We ran r²SCAN+rVV10 on single platinum atom on free-standing graphene with a divacancy whose 4 rim carbons each carry one H (at its final position after adsorption) (remark: this method missed its lab check) and found that its distance from the sheet's mid-plane is 2.19 Å.
When the gas-phase reaction GaEt3(C2H4) → GaEt3 + C2H4 is calculated with ωB97M-V//PBE0-D3(BJ) (remark: this method missed its lab check; a ligand is only loosely held), the bond dissociation enthalpy at 298 K is 27.1 kJ/mol, the Gibbs energy of reaction at 298 K and 1 bar is -13 kJ/mol, the Gibbs energy of reaction at 500 K and 1 bar is -42 kJ/mol and the Gibbs energy of reaction at 700 K and 1 bar is -69 kJ/mol.
We ran PBEsol on rescaled r²SCAN geometries on the bound vacancy–nitrogen pair in V (Im-3m) (equilibrium vacancies, 1 bar N2, compound formation excluded) (remark: not checked against measurements; run without spin, though r2SCAN would give the crystal moments; a site further from the vacancy may bind it more; beyond the dilute limit, so only a formal value) and found that its log10 of the solubility in N atoms per host atom (100 °C) is 4.0, its log10 of the solubility in N atoms per host atom (400 °C) is 0.5 and its log10 of the solubility in N atoms per host atom (800 °C) is -1.0.
We ran r²SCAN+rVV10 on H2O adsorbed on a full inhibitor layer of acetic acid (bound by AcOH + OH* → C2H3O2* + H2O; 3.4 per nm²) on native oxide of tungsten, modeled as amorphous WO3 with 4.1 OH per nm² (1.46 nm² supercell) (remark: one patch of a glass that a learned potential made) and found that its change in the cell's dipole moment on adsorption (positive if its positive end points outward) is 0.12 e Å, its zero-point correction to the adsorption energy is 0.15 eV and its harmonic entropy of adsorption (250 °C, 1 bar) is -158 J/(mol K).
When an Ag substitutional on Zn in wurtzite ZnO (P63mc) (total spin moment of 2 μB in the +1 charge state and 1 μB in the 0 charge state) is calculated with DD-r²SCAN (remark: such values missed their lab check), the vertical emission energy if radiative (electron capture at charge +1) is 2.05 eV, the vertical photoionization energy (electron release from charge 0) is 3.25 eV, the vertical emission energy if radiative (hole capture at charge 0) is 0.10 eV and the vertical photoionization energy (hole release from charge +1) is 1.30 eV.
We ran r²SCAN+rVV10 on a Pca2_1 ZrO2 (001) slab in vacuum (6 cation layers) (P along [001], double-sided H2O adsorption (4 per face) with 1 H⁺ removed at P+ and re-adsorbed at P−, all per 27 Å² cell) (remark: not checked against measurements; some molecules are loosely bound and turn easily; sensitive to the arrangement of H) and found that its vacuum level at the polarization's positive face minus that at its negative face is -0.23 eV.
When CH2CCHCCH2 on Al/Sc-terminated Al3Sc(111) is calculated with rev-vdW-DF2 (remark: this method missed its lab check), the formation energy (against CH4(g) and H2(g)) is 5.45 eV.
We ran ωB97M-V//r²SCAN+rVV10 on a full inhibitor layer of methoxytrimethylsilane (bound by SiMe3(OMe) + H* → SiC3H9* + CH4O) on a-SiO2 (4.1 OH/nm²) (1.45 nm² periodic slab, molecular surface concentration 2.8 nm⁻²) (remark: r2SCAN+rVV10 missed its lab check on layers' densities and losses; one patch of a glass that a learned potential made; the slab has a lower form; this layer may not form) and found that its mean reaction energy per molecule is -0.39 eV and its reaction energy of putting back the most weakly held molecule is -0.19 eV.
We ran B2GP-PLYP-D3(BJ)//ωB97X-D3(BJ) on the gas-phase dissociation SeBr(NH2) → Se(NH2) + Br (remark: not checked against measurements) and found that its bond dissociation energy at 0 K is 2.04 eV.
When the initial uptake of AlCl3 after the inhibitor butanethiol (100 Pa; a layer with a one-molecule gap in each cell wherever it stays) on bare Cu(111) versus methylated amorphous SiO2 (a model of SiOCH), with 2.8 Si-CH3 and 1.4 OH per nm² (P_prec = 10 Pa) is calculated with transition-state theory on optB88-vdW//r²SCAN+rVV10 (no better than guessing on published processes) (remark: r2SCAN+rVV10 missed its lab check on sticking probabilities; first steps on ideal surfaces, not a film's selectivity; one patch of a glass that a learned potential made; the limits are for a further step that takes 1 s or no time; the slab may have a lower form; this approach missed its lab check on selectivity; uptake on Cu(111) is rough), the lower limit of log10 of the uptake rate on Cu(111) over that on SiOCH (150 °C) is -4.6, the lower limit of log10 of the uptake rate on Cu(111) over that on SiOCH (250 °C) is -6.9, the upper limit of log10 of the uptake rate on Cu(111) over that on SiOCH (150 °C) is -1.5 and the upper limit of log10 of the uptake rate on Cu(111) over that on SiOCH (250 °C) is -2.0.
We ran HSE06 ΔSCF on r²SCAN geometries on Ga on Zn's site next to Mg on Zn's site in InGaZnO4 (P2/m) (Ga and Zn ordered in rows, charge +1, atom: O with 3 Ga at 1.86 to 2.37 Å and 1 Mg at 1.99 Å, 1.9 Å from the defect) (remark: such values missed their lab check) and found that its core-level O 1s binding-energy shift (relative to the same site in the perfect crystal) is 0.68 eV and its core-level O 1s binding-energy shift (relative to the mean over O's sites in the perfect crystal) is 0.75 eV.
We ran ωB97M-V//ωB97X-D3(BJ) on the gas-phase dissociation BH2(OEt) → BH2 + OEt (remark: not checked against measurements; a structure keeps a stray imaginary mode) and found that its bond dissociation energy at 0 K is 5.99 eV.
We ran ωB97X-D3(BJ) on gaseous Co(MeCp)⁺ (quartet, cation of: (methylcyclopentadienyl)cobalt) and found that its zero-point energy is 3.051 eV.
We ran r2SCAN meta-GGA on non-crystalline Ga-Zn oxide with Ga and Zn in a 5:1 molar ratio (remark: a learned potential made the glass) and found that its share of Ga atoms with coordination number 4 is 60 %, its share of Ga atoms with coordination number 5 is 38 % and its share of Ga atoms with coordination number 6 is 2 %.
When the aqueous cleavage of the Ge-H bond of GeH(GeH3)2-H (a cluster model of germanium) by water (helped by ethylenediamine) (3 additional explicit water molecules, 1 M etchant, associative mechanism) is calculated with ωB97M-V/C-PCM//B3LYP-D4 (remark: this method missed its lab check; no saddle was found, so a constrained structure stands in for it), the Gibbs energy of the second transition state relative to the separated reactants (Ge-H breaks, 25 °C) is 162.7 kJ/mol.
We ran DD-r²SCAN on a B substitutional on Si in zircon-type HfSiO4 (most favourable atomic arrangement for each defect charge) (remark: not checked against measurements) and found that its transition level above valence band (0/-1) is 1.98 eV, its pressure coefficient of the transition level's height above the valence band (0/-1) is -6 meV/GPa and its pressure coefficient of the transition level's depth below the conduction band (0/-1) is 30 meV/GPa.